Computed values

Task: estimate the r²SCAN result for MgZn2SeTe2 (P3m1, #156).
Answer: hole mass (harmonic mean over directions) 0.290 m_e

Task: estimate the r²SCAN+D3(BJ) result for Ga4SiGeSe2 (I-4).
Answer: hole mass (harmonic mean over directions) 0.179 m_e, highest zone-centre vibration of the computed cell 401.0 cm⁻¹ and energy of mixing from Ga2SiSe and Ga2GeSe in the I-42d structure 0.299 meV/atom

Q: What does r²SCAN give for ScNbO4 (P2_1/c, #14)?
A: The hole mass (harmonic mean over directions) is 2.800 m_e and the highest zone-centre vibration of the computed cell is 834.9 cm⁻¹.

Task: estimate the PBEsol+D3(BJ) result for GaAl4P2N3 (C2, #5).
Answer: hole mass (harmonic mean over directions) 1.623 m_e

Q: What does r²SCAN give for NbCoSi (F-43m, #216)?
A: The hole mass (harmonic mean over directions) is 0.554 m_e, the shear modulus (Hill average) is 117.8 GPa, the Young's modulus (Hill average) is 297.2 GPa, the elastic constant C11 is 366.9 GPa and the elastic constant C12 is 128.9 GPa.

Q: What does AK13 give for LiBC4P4 (P-43m) (remark: doubtful)?
A: The hole mass (harmonic mean over directions) is 4.876 m_e.

Q: What does LDA give for Sn2H3Br (Cmcm, #63) (remark: doubtful: the gap is so narrow that the bands may be inverted)?
A: The hole mass (harmonic mean over directions) is 0.172 m_e.

Q: What does rVV10 give for VCdBr4 (C2/m, #12)?
A: The hole mass (harmonic mean over directions) is 1.875 m_e, the shear modulus (Hill average) is 11.52 GPa, the Young's modulus (Hill average) is 29.91 GPa, the largest spin moment on one atom is 2.627 μB and the Poisson's ratio (Hill average) is 0.298.